| compound | system | theory | a-axis lattice constant [Å] | lattice constant c [Å] | average distance from the dopant site to its nearest neighbor [Å] | lattice volume change on a per-atom basis [%] |
|---|---|---|---|---|---|---|
| trigonal K3NaCr2O8 | Sr dopant on a K site (14-fold site), on 1 of 6 sublattice sites | DFT (r2SCAN) | 5.791 | 7.413 | 2.414 | -2.050 |